Calculated properties

r²SCAN+rVV10 run on free-standing (101) slab of polar orthorhombic (Pca21) HfO2 with 4 cation layers, polar c axis, bare surfaces (remark: not checked against measurements; includes the effect of the field from its faces' net charge) finished: excess normal force per unit width per face along the 5.01 Å cell edge (positive in tension) = -3.25 N/m, half the slab's total excess 2D stress perpendicular to the 5.01 Å lattice vector (tensile positive) = 2.56 N/m, magnitude of the excess shear force per unit length per face along the 5.01 Å cell edge = 0.09 N/m